GGA-PBEsol gives AlAg (space group No. 164) a bulk modulus B of 101 GPa.
PET-OMat-S (machine-learned potential) gives ZnScSb (space group No. 216) a C11 of 53.62 GPa, a C12 of 57.03 GPa and a C44 of -13.88 GPa.
GGA-PBE predicts that RePt (space group Pmma) has a bulk modulus B of 316 GPa.
AM05 gives half-Heusler TiPtSn (space group F-43m) a calculated lowest direct band-gap energy E_dir of 1.511 eV.
GW (G0W0 from PBE) predicts that indium(III) phosphide (ε_biax = -1% in the (110) plane) has a calculated lowest direct band-gap energy E_dir of 1.309 eV. When unstrained InP (sphalerite, F-43m) is measured, the band gap is 1.35 eV (at Γ).
r²SCAN gives 211 MAX phase AlTi2C (under an applied pressure of 15 GPa) a V/N of 13 Å3/atom.
GGA-PBEsol predicts that CsCl-type CuSc has a C44 of 52.74 GPa, a VRH Poisson's ratio of 0.304, a longitudinal wave velocity of the polycrystalline aggregate of 5.362 km/s, a transverse acoustic velocity vT in polycrystalline form of 2.844 km/s and an elastic Debye temperature θD of 371.2 K.
B3PW91 gives clausthalite (lead(II) selenide) (under an applied pressure of 4 GPa) a calculated electronic band gap of 0.9 eV. When PbSe (halite, Fm-3m) at ambient pressure is measured, the band gap is 0.27 eV.
GGA-PBE predicts that AgSn3 (space group P-6m2) has a D(E) averaged from about 0.2 eV below to about 0.2 eV above EF of 0.454 states/eV per atom.
GGA-PBEsol gives AgRhCu2 (space group No. 156) a bulk modulus B of 177 GPa.
rVV10 gives Al2GaBN4 (space group No. 121) a direction-averaged hole mass mh (harmonic mean) of 0.618 m_e.
GGA-PBEsol predicts that TiSiC (space group No. 119) has a formation energy from the elements of 0.0 eV/atom.